Crystal	Symmetry	Method	Remark	Result
Pd (111) [Fm-3m]/Ba5Nb4O15 (0001) [P-3m1] contact	-	r²SCAN+rVV10 with HSE06 band edges	this method failed a lab check: a barrier's change between two metals on one substrate	electron barrier height 1.14 eV; hole barrier height 2.96 eV
Fe3Si on Ge (100)	-	r²SCAN with HSE06 band edges	-	electron barrier height 0.497 eV; hole barrier height 0.155 eV
Pm-3m TiRu(110) on Pnma CaTiO3(001), fit 2	-	r²SCAN+rVV10	-	shortest interatomic distance across the interface 1.92 Å; interface dipole barrier 0.897 eV
SnSb2Te4 on InSe	-	r²SCAN+rVV10	-	interfacial binding energy (E_b) 13.1 meV/Å²; interlayer distance 3.56 Å; interfacial dipole step ΔV -0.0506 eV
tetragonal CaNiN	P4_2/mmc	DFT (r2SCAN)	-	energy liberated by reaction with solid Al 1.70 eV per Al atom; relative mass increase Δm/m_0 for the first Al uptake step 12.0 %
Cu (100) [Fm-3m]/Ba5Sb4 (100) [Cmce] contact	-	r²SCAN+rVV10 with HSE06 band edges	this method failed a lab check: a barrier's change between two metals on one substrate	electron barrier height 0.200 eV; hole barrier height 0.513 eV
Pnma MoO3(100) on R-3m NaInS2(10-14)	-	r²SCAN+rVV10 with HSE06 band edges	-	hole barrier from MoO3 into NaInS2 -2.72 eV; electron barrier from NaInS2 into MoO3 -2.32 eV
F-43m BeS(111)A on P63/mmc Al5C3N(0001), fit 2	-	r²SCAN+rVV10 with HSE06 band edges	-	hole barrier from BeS into Al5C3N -0.290 eV; electron barrier from Al5C3N into BeS 1.49 eV